First-principles data

a shorted capacitor of wurtzite AlN (0001) between HfN(110) electrodes, 8 cation planes thick, rock-salt HfN strained to fit the film, abrupt single-domain model by r2SCAN+rVV10 (remark: not checked against measurements) -> P$_z$(film center)/P$_z$(bulk) 97 %